Calculated properties

DD-PBE0 on HSE06 geometries predicts that a boron–chromium defect pair (B_Si–Crᵢ) in diamond cubic Si (charge 0, spin 5/2, about C3v symmetry, nucleus: Cr with 1 B at 2.25 Å and 9 Si at 2.47 to 2.79 Å, part of the defect and with the most spin) (remark: transition-metal guests' couplings missed their lab check; the orbital term is left out, and may be large) has an isotropic ⁵³Cr hyperfine coupling constant of 14.1 MHz and an anisotropic hyperfine constant b of ⁵³Cr (A∥ = a + 2b) of 0.18 MHz.